Calculated properties

1. Si: silicon with 1 B and 1 C added, in charge state +1, structure 7f0c0c: PBEsol energy relative to the starting structure -2.13 eV